DFT results

SbTeCl (space group P3m1, #156), two-dimensional structure, 1 layer by r2SCAN+D3(BJ) (remark: doubtful) => conduction band minimum below the vacuum level 5.06 eV
Na₃ScBr₆(0001) surface (space group P3̄1c, #163), 19.4 Å film by r2SCAN => conduction band minimum below the vacuum level 4.34 eV